Calculated properties

GeBiSbTe4 [R3m], sheet, 2 layers by LDA -> electron affinity 4.34 eV
tungsten disulphide (WS$_2$), sheet by WC -> electron affinity 3.80 eV